According to rev-vdW-DF2, the reaction CH3CH(CH3)OH* → CH3CH(CH2)OH* + H* on Ir(111) precovered with 1.9 hfac per nm² (1.61 nm² cell, hfac: hexafluoroacetylacetonate) (remark: this method missed its lab check on clean surfaces' barriers) has a forward activation barrier from the adsorbed reactant of 0.64 eV.

At the r²SCAN+rVV10//rev-vdW-DF2 level, the reaction H2* → 2 H* on Mo(321) precovered with 3.6 N(CH3)2 per nm² (1.11 nm² cell) (remark: the same calculation in rev-vdW-DF2 missed its lab check on clean surfaces' barriers; an adsorbed state may be short-lived; it may split as it lands) shows a forward activation barrier from the adsorbed reactant of 0.02 eV.